DFT results

Mo3S3Se2Te (P3m1, trigonal), Sb substituting for Te (SbTe), 1 in every 4 substituted / LDA (remark: doubtful: it includes the strain energy of another functional's geometry) / substitutional energy 0.79 eV
stannite copper zinc tin sulphide, Cr substituting for Zn (CrZn), 1 in every 5 substituted / r2SCAN+rVV10 / substitutional energy 0.75 eV
KNaS (Pnma, orthorhombic), Se substituting for S (SeS), 1 in every 8 substituted / r2SCAN+rVV10 / substitutional energy 0.13 eV
Sb2Se2Te (R-3m, rhombohedral), Mg substituting for Sb (MgSb), 1 in every 14 substituted / MACE-MPA-0+D3(BJ) (machine-learned potential) / substitutional energy -1.64 eV